Simulation summary

Cu diffusion along the Σ7 (321)[-111] symmetric tilt grain boundary in fcc Au
functional: r²SCAN
remark: this method missed its lab check; may depend on the cell's width
E$_m$(Cu_i) along [-111], interstitial or interstitialcy: 0.82 eV
E$_m$(Cu_i) along [1-45], interstitial or interstitialcy: 0.82 eV